DFT results

Q: What does DFT (PBEsol) give for randomly placed interstitial H atoms in Rh (space group Fm-3m) (12.0 per 100 lattice sites)?
A: The d_min(H–H) is 2.65 Å, the smallest separation between any hydrogen atom and its nearest rhodium neighbour is 1.88 Å and the d_min(Rh–Rh) is 2.61 Å.